Relaxed structures from a DFT study of these cases:
- MoO2Cl2 adsorbed on a full inhibitor layer of 1-octanethiol (bound by OctSH → C8H17S* + ½ H2; 5.6 per nm²) on bare TiN(100)
- the reaction MoO2Cl2 → MoO2Cl* + Cl* at a full inhibitor layer of 1-octanethiol (bound by OctSH → C8H17S* + ½ H2; 5.6 per nm²) on bare TiN(100)
- the reaction [C8H17S]* + MoO2Cl2 → Cl* + [C8H17S]MoO2Cl at a full inhibitor layer of 1-octanethiol (bound by OctSH → C8H17S* + ½ H2; 5.6 per nm²) on bare TiN(100)
- MoO2Cl2 adsorbed on a full inhibitor layer of 1-octanethiol (bound by OctSH → C8H17S* + ½ H2; 5.6 per nm²), less one molecule per cell, on bare TiN(100)
- the reaction [C8H17S]* + MoO2Cl2 → Cl* + [C8H17S]MoO2Cl* at a full inhibitor layer of 1-octanethiol (bound by OctSH → C8H17S* + ½ H2; 5.6 per nm²), less one molecule per cell, on bare TiN(100)

They can include metastable forms and reference structures, such as a clean host or a free molecule. Learned potentials proposed many of the starting structures, and made any amorphous part.

A slab (C72Cl2H153MoN80O2S9Ti80), relaxed in r2SCAN+rVV10 with the first 80 atoms held:
399
Lattice="13.3585 0 0 0 13.3585 0 0 0 35" pbc="T T F"
N 0 0 6
N 6.679 0 6
Ti 4.676 0.668 6
Ti 11.355 0.668 6
N 2.672 1.336 6
N 9.351 1.336 6
Ti 0.668 2.004 6
Ti 7.347 2.004 6
N 5.343 2.672 6
N 12.023 2.672 6
Ti 3.34 3.34 6
Ti 10.019 3.34 6
N 1.336 4.008 6
N 8.015 4.008 6
Ti 6.011 4.676 6
Ti 12.691 4.676 6
N 4.008 5.343 6
N 10.687 5.343 6
Ti 2.004 6.011 6
Ti 8.683 6.011 6
N 0 6.679 6
N 6.679 6.679 6
Ti 4.676 7.347 6
Ti 11.355 7.347 6
N 2.672 8.015 6
N 9.351 8.015 6
Ti 0.668 8.683 6
Ti 7.347 8.683 6
N 5.343 9.351 6
N 12.023 9.351 6
Ti 3.34 10.019 6
Ti 10.019 10.019 6
N 1.336 10.687 6
N 8.015 10.687 6
Ti 6.011 11.355 6
Ti 12.691 11.355 6
N 4.008 12.023 6
N 10.687 12.023 6
Ti 2.004 12.691 6
Ti 8.683 12.691 6
Ti 0 0 8.112
Ti 6.679 0 8.112
N 4.676 0.668 8.112
N 11.355 0.668 8.112
Ti 2.672 1.336 8.112
Ti 9.351 1.336 8.112
N 0.668 2.004 8.112
N 7.347 2.004 8.112
Ti 5.343 2.672 8.112
Ti 12.023 2.672 8.112
N 3.34 3.34 8.112
N 10.019 3.34 8.112
Ti 1.336 4.008 8.112
Ti 8.015 4.008 8.112
N 6.011 4.676 8.112
N 12.691 4.676 8.112
Ti 4.008 5.343 8.112
Ti 10.687 5.343 8.112
N 2.004 6.011 8.112
N 8.683 6.011 8.112
Ti 0 6.679 8.112
Ti 6.679 6.679 8.112
N 4.676 7.347 8.112
N 11.355 7.347 8.112
Ti 2.672 8.015 8.112
Ti 9.351 8.015 8.112
N 0.668 8.683 8.112
N 7.347 8.683 8.112
Ti 5.343 9.351 8.112
Ti 12.023 9.351 8.112
N 3.34 10.019 8.112
N 10.019 10.019 8.112
Ti 1.336 10.687 8.112
Ti 8.015 10.687 8.112
N 6.011 11.355 8.112
N 12.691 11.355 8.112
Ti 4.008 12.023 8.112
Ti 10.687 12.023 8.112
N 2.004 12.691 8.112
N 8.683 12.691 8.112
N 6.677 0.002 10.24
Ti 4.651 0.655 10.23
Ti 11.361 0.68 10.232
Ti 0.661 1.993 10.241
Ti 7.37 2.014 10.234
N 5.344 2.667 10.237
Ti 10.005 3.332 10.232
Ti 3.329 3.355 10.21
Ti 6 4.689 10.215
Ti 12.703 4.68 10.229
Ti 1.986 6.01 10.234
Ti 8.696 6.004 10.239
Ti 11.342 7.34 10.237
Ti 4.682 7.362 10.223
Ti 0.683 8.692 10.227
Ti 7.337 8.67 10.235
Ti 3.328 10.025 10.243
Ti 10.034 10.02 10.226
Ti 6.019 11.339 10.212
Ti 12.678 11.351 10.239
Ti 2.021 12.699 10.228
Ti 8.689 12.673 10.221
N 2.668 1.346 10.273
N 9.352 1.326 10.267
N 12.018 2.68 10.274
N 1.333 4 10.267
N 8.007 4.012 10.264
N 10.69 5.332 10.271
N 3.996 5.36 10.26
N 6.685 6.672 10.268
N 13.351 6.69 10.271
N 2.676 8.012 10.27
N 9.345 8.018 10.271
N 12.029 9.341 10.268
N 5.337 9.357 10.27
N 1.332 10.7 10.274
N 8.022 10.67 10.261
N 4.015 12.016 10.272
N 10.687 12.031 10.269
N 0.005 13.35 10.271
Ti 6.679 0.003 12.227
Ti 5.345 2.67 12.22
N 3.392 3.379 12.239
N 5.933 4.653 12.239
N 6.074 11.371 12.24
N 11.417 0.697 12.267
N 0.606 1.972 12.303
N 9.944 3.297 12.287
N 12.751 4.705 12.26
N 1.939 5.981 12.296
N 8.735 6.037 12.297
N 11.289 7.31 12.293
N 4.733 7.377 12.252
N 7.281 8.644 12.283
N 0.731 8.717 12.257
N 3.283 9.993 12.313
N 10.082 10.049 12.262
N 12.625 11.321 12.291
N 8.622 12.642 12.267
N 2.078 12.729 12.265
N 4.681 0.673 12.402
Ti 9.344 1.321 12.376
Ti 2.677 1.362 12.382
N 7.34 1.998 12.42
Ti 12.018 2.694 12.375
Ti 1.356 3.982 12.38
Ti 8.003 4.005 12.375
Ti 10.695 5.325 12.378
Ti 3.984 5.384 12.361
Ti 6.691 6.639 12.362
Ti 13.352 6.702 12.374
Ti 2.69 8.002 12.383
Ti 9.343 8.034 12.375
Ti 12.039 9.337 12.375
Ti 5.334 9.388 12.376
Ti 1.335 10.717 12.378
Ti 8.036 10.652 12.366
Ti 4.031 12.018 12.396
Ti 10.672 12.055 12.368
Ti 0.016 13.342 12.38
S 10.171 0.195 14.499
S 2.255 2.81 14.518
S 11.573 4.167 14.518
S 7.457 5.236 14.515
S 3.581 6.833 14.518
S 12.913 8.172 14.511
S 8.87 9.463 14.505
S 4.924 10.916 14.543
S 0.868 12.177 14.514
H 5.29 4.187 14.686
H 6.881 8.176 14.929
H 8.175 12.298 15.033
H 12.265 10.907 15.139
H 0.303 1.545 15.168
H 6.873 2.331 15.205
H 9.63 2.897 15.163
H 1.607 5.599 15.171
H 10.972 6.893 15.159
H 2.92 9.759 15.234
C 6.129 4.349 15.378
C 7.566 8.762 15.554
C 8.846 12.962 15.593
C 0.991 2.221 15.687
C 10.308 3.579 15.687
C 2.316 6.252 15.692
C 11.643 7.587 15.677
C 3.667 10.374 15.748
C 12.941 11.592 15.664
H 8.266 0.472 15.917
C 6.582 3.036 15.997
H 0.415 3.098 15.992
H 9.719 4.449 15.99
H 1.763 7.136 16.019
H 11.05 8.458 15.966
H 6.988 9.592 15.96
H 12.354 12.467 15.955
H 3.159 11.276 16.101
H 5.748 5.018 16.152
H 8.757 7.104 16.197
H 4.597 2.236 16.281
H 10.04 11.388 16.411
H 3.434 4.619 16.522
H 4.736 8.684 16.522
H 2.162 0.643 16.55
H 11.504 2.022 16.552
H 7.481 3.21 16.597
H 12.821 6.031 16.568
H 0.739 10.02 16.554
C 8.146 7.888 16.652
H 6.253 6.889 16.845
C 9.446 12.229 16.783
H 6.111 0.365 16.881
C 1.627 1.539 16.889
C 5.495 2.435 16.879
C 10.936 2.895 16.89
C 2.955 5.538 16.873
C 12.278 6.926 16.89
C 4.296 9.611 16.904
C 0.209 10.921 16.877
H 7.668 11.102 17.202
H 2.377 2.208 17.325
H 3.747 6.174 17.286
H 13.02 7.608 17.323
H 8.812 8.483 17.285
H 5.119 10.204 17.324
H 0.962 11.592 17.305
H 10.139 12.899 17.306
H 9.191 1.767 17.439
H 11.654 3.578 17.361
H 13.218 0.483 17.541
H 10.522 5.854 17.535
C 7.057 7.246 17.502
H 11.81 9.863 17.546
C 5.929 1.169 17.605
H 5.203 3.184 17.627
H 1.187 4.527 17.585
H 2.474 8.692 17.61
H 7.961 5.308 17.687
C 8.394 11.715 17.751
C 9.896 2.46 17.915
C 0.609 1.166 17.962
C 1.957 5.204 17.977
C 11.257 6.55 17.958
C 3.301 9.29 18.015
C 12.548 10.565 17.954
H 3.978 0.432 18.122
H 6.886 1.358 18.11
H 6.598 8 18.149
H 9.302 3.328 18.229
H 11.983 11.463 18.235
H 7.824 12.554 18.161
H 0.059 2.065 18.266
H 1.431 6.116 18.283
H 10.689 7.442 18.252
C 7.565 6.089 18.351
H 2.85 10.222 18.381
H 9.619 10.102 18.464
C 4.905 0.711 18.633
H 5.609 5.247 18.651
H 11.131 0.952 18.821
H 4.344 7.592 18.835
H 3.183 3.684 18.882
H 12.487 5.055 18.897
H 0.389 9.059 18.919
C 8.986 10.892 18.886
H 5.578 12.036 18.889
H 1.778 12.975 18.88
H 8.41 6.424 18.962
C 10.498 1.788 19.142
H 7.154 9.812 19.136
C 1.254 0.531 19.186
C 2.623 4.577 19.194
C 11.892 5.927 19.194
C 3.943 8.551 19.183
C 13.192 9.963 19.197
H 4.649 1.562 19.281
C 6.489 5.509 19.254
H 7.165 3.466 19.368
H 4.81 9.126 19.53
H 9.657 11.519 19.488
C 5.368 12.915 19.51
H 8.757 0.612 19.58
H 2.031 1.202 19.572
H 3.369 5.277 19.591
H 12.604 6.639 19.633
H 0.585 10.662 19.587
H 11.169 2.491 19.654
H 10.169 4.797 19.802
C 7.923 10.267 19.775
H 0.904 3.498 19.915
H 6.151 6.288 19.949
H 11.446 8.927 19.914
H 12.871 12.864 19.934
H 2.166 7.672 20.017
H 6.319 13.181 19.991
C 9.448 1.274 20.118
C 6.925 4.29 20.054
H 3.423 12.228 20.08
C 10.878 5.505 20.249
H 8.956 8.424 20.16
C 0.277 0.2 20.306
C 1.652 4.202 20.304
C 12.201 9.623 20.302
H 7.408 11.05 20.341
C 3 8.303 20.353
H 8.841 2.113 20.479
H 4.938 3.627 20.476
H 13.095 1.111 20.596
H 7.853 4.517 20.596
H 1.092 5.095 20.61
H 10.284 6.376 20.554
H 11.65 10.529 20.59
C 4.343 12.554 20.574
C 8.447 9.21 20.735
H 2.548 9.253 20.669
H 6.534 8.265 20.89
H 10.67 13.063 20.933
C 5.852 3.842 21.036
H 5.085 10.562 21.003
H 4.078 0.099 21.138
H 6.463 1.77 21.234
H 2.879 2.689 21.226
H 12.13 4.017 21.171
H 4.208 6.744 21.223
H 0.06 8.118 21.244
C 10.03 0.516 21.303
H 1.463 12.03 21.258
H 9.208 9.644 21.395
C 2.332 3.594 21.524
C 11.511 4.87 21.479
C 12.858 9.016 21.534
C 4.808 11.474 21.534
C 0.949 12.96 21.536
C 3.677 7.649 21.551
C 7.332 8.591 21.567
H 8.268 12.694 21.627
H 5.609 4.682 21.698
H 8.176 6.608 21.787
H 1.736 0.281 21.886
H 10.693 1.178 21.877
C 6.236 2.63 21.869
H 3.089 4.292 21.9
H 12.201 5.586 21.946
H 4.445 8.323 21.948
H 0.247 9.716 21.931
H 9.804 3.692 22.033
H 5.685 11.8 22.102
H 11.124 7.958 22.233
H 6.892 9.359 22.211
H 4.018 11.212 22.243
C 8.968 13.29 22.226
H 0.603 2.561 22.273
H 1.947 6.603 22.284
H 12.564 11.989 22.332
C 7.781 7.411 22.415
H 5.43 2.339 22.547
H 7.123 2.836 22.475
C 10.492 4.401 22.51
C 11.871 8.653 22.636
H 8.376 0.743 22.661
C 1.37 3.249 22.651
C 2.715 7.285 22.673
C 13.35 12.669 22.682
H 9.88 5.253 22.828
H 11.316 9.551 22.934
H 10.119 11.589 22.911
H 12.838 0.237 22.971
H 0.836 4.155 22.96
H 6.954 7.001 23
H 2.188 8.187 23
H 8.569 7.706 23.114
C 9.551 12.423 23.332
H 11.731 2.879 23.437
H 2.598 1.714 23.564
H 3.943 5.735 23.568
H 13.087 7.131 23.592
H 1.214 11.142 23.625
C 11.135 3.749 23.727
C 2.071 2.628 23.85
C 3.418 6.648 23.863
C 12.543 8.041 23.858
C 0.694 12.067 23.891
H 8.77 12.003 23.969
H 10.234 12.997 23.964
H 11.803 4.448 24.238
H 2.811 3.315 24.269
H 4.156 7.334 24.284
H 13.265 8.735 24.296
H 1.443 12.757 24.289
H 10.386 3.416 24.448
O 6.337 10.406 24.512
H 1.367 2.37 24.643
H 11.815 7.783 24.63
O 3.617 10.076 24.577
H 2.714 6.387 24.656
H 13.35 11.835 24.693
Cl 4.638 13.17 24.763
Mo 4.905 10.964 25.203
Cl 4.992 10.684 27.44

A slab (C72Cl2H153MoN80O2S9Ti80), relaxed in r2SCAN+rVV10 with the first 80 atoms held:
399
Lattice="13.3585 0 0 0 13.3585 0 0 0 35" pbc="T T F"
N 0 0 6
N 6.679 0 6
Ti 4.676 0.668 6
Ti 11.355 0.668 6
N 2.672 1.336 6
N 9.351 1.336 6
Ti 0.668 2.004 6
Ti 7.347 2.004 6
N 5.343 2.672 6
N 12.023 2.672 6
Ti 3.34 3.34 6
Ti 10.019 3.34 6
N 1.336 4.008 6
N 8.015 4.008 6
Ti 6.011 4.676 6
Ti 12.691 4.676 6
N 4.008 5.343 6
N 10.687 5.343 6
Ti 2.004 6.011 6
Ti 8.683 6.011 6
N 0 6.679 6
N 6.679 6.679 6
Ti 4.676 7.347 6
Ti 11.355 7.347 6
N 2.672 8.015 6
N 9.351 8.015 6
Ti 0.668 8.683 6
Ti 7.347 8.683 6
N 5.343 9.351 6
N 12.023 9.351 6
Ti 3.34 10.019 6
Ti 10.019 10.019 6
N 1.336 10.687 6
N 8.015 10.687 6
Ti 6.011 11.355 6
Ti 12.691 11.355 6
N 4.008 12.023 6
N 10.687 12.023 6
Ti 2.004 12.691 6
Ti 8.683 12.691 6
Ti 0 0 8.112
Ti 6.679 0 8.112
N 4.676 0.668 8.112
N 11.355 0.668 8.112
Ti 2.672 1.336 8.112
Ti 9.351 1.336 8.112
N 0.668 2.004 8.112
N 7.347 2.004 8.112
Ti 5.343 2.672 8.112
Ti 12.023 2.672 8.112
N 3.34 3.34 8.112
N 10.019 3.34 8.112
Ti 1.336 4.008 8.112
Ti 8.015 4.008 8.112
N 6.011 4.676 8.112
N 12.691 4.676 8.112
Ti 4.008 5.343 8.112
Ti 10.687 5.343 8.112
N 2.004 6.011 8.112
N 8.683 6.011 8.112
Ti 0 6.679 8.112
Ti 6.679 6.679 8.112
N 4.676 7.347 8.112
N 11.355 7.347 8.112
Ti 2.672 8.015 8.112
Ti 9.351 8.015 8.112
N 0.668 8.683 8.112
N 7.347 8.683 8.112
Ti 5.343 9.351 8.112
Ti 12.023 9.351 8.112
N 3.34 10.019 8.112
N 10.019 10.019 8.112
Ti 1.336 10.687 8.112
Ti 8.015 10.687 8.112
N 6.011 11.355 8.112
N 12.691 11.355 8.112
Ti 4.008 12.023 8.112
Ti 10.687 12.023 8.112
N 2.004 12.691 8.112
N 8.683 12.691 8.112
N 6.677 0.001 10.241
Ti 4.653 0.655 10.231
Ti 11.361 0.68 10.234
Ti 0.663 1.994 10.241
Ti 7.369 2.013 10.236
N 5.343 2.668 10.237
Ti 10.005 3.332 10.231
Ti 3.327 3.354 10.211
Ti 6.001 4.689 10.215
Ti 12.702 4.68 10.231
Ti 1.987 6.012 10.235
Ti 8.695 6.003 10.24
Ti 11.342 7.34 10.237
Ti 4.68 7.361 10.226
Ti 0.682 8.692 10.229
Ti 7.339 8.671 10.235
Ti 3.328 10.026 10.244
Ti 10.033 10.019 10.228
Ti 6.017 11.339 10.213
Ti 12.68 11.352 10.239
Ti 2.021 12.699 10.231
Ti 8.689 12.675 10.22
N 2.668 1.345 10.274
N 9.352 1.327 10.267
N 12.018 2.68 10.274
N 1.333 4.002 10.268
N 8.007 4.011 10.265
N 10.689 5.333 10.272
N 3.996 5.359 10.261
N 6.684 6.672 10.268
N 13.352 6.689 10.272
N 2.675 8.013 10.271
N 9.345 8.017 10.271
N 12.028 9.342 10.269
N 5.337 9.356 10.27
N 1.332 10.699 10.274
N 8.022 10.671 10.261
N 4.014 12.017 10.273
N 10.687 12.03 10.268
N 0.005 13.351 10.271
Ti 6.679 0.001 12.228
Ti 5.343 2.671 12.221
N 3.392 3.379 12.24
N 5.933 4.653 12.239
N 6.073 11.371 12.242
N 11.417 0.697 12.27
N 0.608 1.973 12.304
N 9.946 3.299 12.287
N 12.75 4.705 12.261
N 1.94 5.982 12.297
N 8.735 6.037 12.3
N 11.29 7.311 12.293
N 4.732 7.377 12.255
N 7.281 8.644 12.282
N 0.73 8.717 12.26
N 3.284 9.994 12.311
N 10.082 10.049 12.263
N 12.626 11.322 12.291
N 8.623 12.642 12.266
N 2.077 12.728 12.267
N 4.681 0.673 12.401
Ti 9.344 1.322 12.378
Ti 2.676 1.362 12.385
N 7.34 1.998 12.421
Ti 12.017 2.695 12.375
Ti 1.357 3.981 12.382
Ti 8.003 4.005 12.377
Ti 10.696 5.324 12.38
Ti 3.983 5.386 12.363
Ti 6.691 6.639 12.362
Ti 13.352 6.703 12.374
Ti 2.69 8.001 12.386
Ti 9.343 8.034 12.374
Ti 12.039 9.335 12.378
Ti 5.333 9.387 12.375
Ti 8.037 10.65 12.368
Ti 1.334 10.717 12.378
Ti 4.031 12.017 12.397
Ti 10.672 12.057 12.366
Ti 0.015 13.343 12.382
S 10.163 0.204 14.504
S 2.263 2.814 14.524
S 11.575 4.171 14.522
S 7.455 5.228 14.52
S 3.582 6.838 14.526
S 12.913 8.175 14.516
S 8.87 9.463 14.506
S 4.921 10.917 14.545
S 0.866 12.183 14.518
H 5.284 4.186 14.698
H 6.881 8.175 14.927
H 8.166 12.307 15.032
H 12.262 10.916 15.147
H 0.319 1.543 15.186
H 6.83 2.312 15.222
H 9.631 2.907 15.171
H 1.617 5.596 15.194
H 10.975 6.898 15.171
H 2.924 9.755 15.245
C 6.126 4.346 15.386
C 7.566 8.76 15.554
C 8.833 12.974 15.593
C 1.004 2.226 15.7
C 10.31 3.589 15.693
C 2.322 6.261 15.707
C 11.646 7.594 15.686
C 12.938 11.603 15.669
C 3.665 10.382 15.754
H 8.248 0.483 15.912
C 6.572 3.032 16.011
H 0.424 3.102 16.001
H 9.723 4.46 15.994
H 1.762 7.144 16.025
H 11.051 8.465 15.972
H 6.985 9.589 15.961
H 12.351 12.478 15.959
H 3.15 11.284 16.094
H 5.751 5.02 16.16
H 8.754 7.099 16.193
H 4.582 2.272 16.358
H 10.031 11.407 16.415
H 4.751 8.712 16.549
H 2.194 0.666 16.573
H 11.507 2.035 16.562
H 7.49 3.198 16.584
H 3.459 4.649 16.554
H 12.826 6.042 16.581
H 0.739 10.033 16.563
C 8.144 7.884 16.65
H 6.248 6.893 16.845
C 9.429 12.243 16.785
C 1.644 1.555 16.906
C 5.498 2.464 16.93
C 10.935 2.906 16.899
C 2.965 5.563 16.897
C 12.281 6.937 16.901
C 4.298 9.636 16.92
C 0.205 10.934 16.884
H 6.065 0.38 16.953
H 7.66 11.099 17.19
H 2.381 2.236 17.346
H 3.746 6.213 17.31
H 13.022 7.62 17.333
H 8.813 8.478 17.283
H 5.11 10.245 17.338
H 0.957 11.607 17.313
H 10.114 12.916 17.315
H 9.192 1.77 17.432
H 11.648 3.59 17.375
H 13.24 0.482 17.543
H 10.525 5.865 17.543
C 7.055 7.245 17.501
H 11.808 9.873 17.548
H 1.208 4.531 17.603
H 2.488 8.693 17.625
C 5.928 1.203 17.667
H 5.24 3.231 17.672
H 7.932 5.295 17.683
C 8.375 11.718 17.745
C 9.889 2.465 17.915
C 0.621 1.171 17.971
C 1.966 5.221 17.996
C 11.258 6.561 17.967
C 3.3 9.312 18.028
C 12.543 10.577 17.958
H 6.906 1.377 18.134
H 6.6 8.001 18.149
H 9.287 3.329 18.226
H 11.975 11.474 18.237
H 7.793 12.55 18.152
H 3.974 0.539 18.267
H 0.061 2.065 18.271
H 1.424 6.127 18.295
C 7.559 6.087 18.347
H 10.689 7.453 18.259
H 2.829 10.24 18.379
H 9.61 10.115 18.461
C 4.929 0.79 18.74
H 5.597 5.274 18.69
H 11.131 0.966 18.827
H 3.209 3.725 18.92
H 12.491 5.069 18.91
H 8.42 6.412 18.942
H 4.382 7.652 18.873
H 0.386 9.076 18.929
C 8.969 10.9 18.882
H 1.791 12.988 18.907
H 5.545 12.097 18.985
C 10.485 1.794 19.145
H 7.144 9.807 19.121
C 1.257 0.541 19.203
C 2.631 4.608 19.222
C 11.89 5.938 19.205
C 3.947 8.6 19.21
C 13.184 9.978 19.204
C 6.491 5.531 19.274
H 4.728 1.656 19.387
H 7.116 3.473 19.409
H 9.632 11.531 19.487
H 8.764 0.582 19.564
H 2.023 1.219 19.6
H 3.359 5.322 19.626
H 4.791 9.203 19.567
H 0.571 10.681 19.597
C 5.383 12.985 19.609
H 11.143 2.501 19.667
H 12.597 6.652 19.65
H 10.17 4.798 19.798
C 7.906 10.266 19.764
H 0.92 3.503 19.922
H 11.441 8.932 19.913
H 12.864 12.873 19.922
H 6.176 6.322 19.965
H 2.184 7.676 20.024
C 9.431 1.264 20.108
C 6.925 4.318 20.084
H 6.358 13.222 20.057
H 8.945 8.425 20.153
H 3.434 12.374 20.244
C 0.262 0.211 20.307
C 1.652 4.219 20.321
C 10.872 5.508 20.252
C 12.188 9.634 20.304
H 7.384 11.045 20.328
C 2.996 8.33 20.369
H 8.799 2.091 20.452
H 13.073 1.121 20.582
H 4.936 3.729 20.601
H 7.879 4.53 20.584
H 1.074 5.102 20.62
H 10.27 6.376 20.555
H 11.629 10.536 20.586
C 8.434 9.212 20.725
H 2.516 9.268 20.677
C 4.383 12.655 20.709
H 6.528 8.253 20.883
H 10.675 13.088 20.954
C 5.881 3.92 21.117
H 5.075 10.635 21.079
H 12.127 4.028 21.181
H 4.176 0.202 21.292
C 10.013 0.53 21.307
H 6.431 1.832 21.317
H 2.892 2.725 21.259
H 4.237 6.807 21.255
H 0.053 8.141 21.259
H 1.417 12.04 21.299
H 9.195 9.65 21.383
C 2.324 3.62 21.55
C 11.497 4.873 21.486
C 12.841 9.035 21.542
C 3.677 7.696 21.576
C 7.32 8.595 21.559
C 4.835 11.541 21.639
H 8.29 12.651 21.631
C 0.904 12.977 21.555
H 5.695 4.777 21.776
H 8.163 6.619 21.822
H 1.687 0.296 21.918
H 10.653 1.213 21.882
C 6.263 2.708 21.95
H 3.063 4.33 21.941
H 0.221 9.742 21.944
H 9.796 3.675 22.014
H 12.175 5.592 21.965
H 4.421 8.393 21.98
H 11.111 7.964 22.23
H 6.866 9.374 22.18
H 5.731 11.828 22.198
C 8.954 13.291 22.225
H 0.602 2.555 22.268
H 1.977 6.594 22.297
H 12.49 12.029 22.309
C 7.772 7.437 22.433
H 4.05 11.284 22.355
H 7.184 2.892 22.51
C 10.471 4.388 22.504
H 8.322 0.735 22.622
C 11.848 8.666 22.637
H 5.481 2.453 22.67
C 1.351 3.253 22.661
C 2.715 7.307 22.689
C 13.269 12.707 22.676
H 9.847 5.232 22.817
H 12.755 0.282 22.935
H 11.283 9.561 22.927
H 0.797 4.148 22.965
H 6.948 7.041 23.032
H 2.152 8.191 23.003
H 10.139 11.648 22.994
H 8.564 7.746 23.12
H 11.713 2.875 23.44
C 9.545 12.484 23.373
H 2.593 1.736 23.588
H 3.973 5.798 23.613
H 13.067 7.155 23.607
C 11.105 3.737 23.725
H 1.077 11.18 23.682
C 2.043 2.638 23.869
C 3.428 6.704 23.891
C 12.514 8.063 23.866
C 0.563 12.115 23.916
H 8.768 12.074 24.021
H 10.205 13.101 23.988
H 11.759 4.439 24.248
H 2.76 3.337 24.306
H 4.153 7.411 24.303
H 13.228 8.762 24.309
H 1.308 12.801 24.329
H 10.35 3.392 24.435
H 1.329 2.362 24.648
H 11.782 7.802 24.633
O 3.234 10.083 24.57
H 2.729 6.443 24.688
H 13.189 11.906 24.698
Cl 6.445 9.942 24.946
Cl 4.444 13.082 24.944
Mo 4.442 10.872 25.438
O 4.13 10.676 27.076
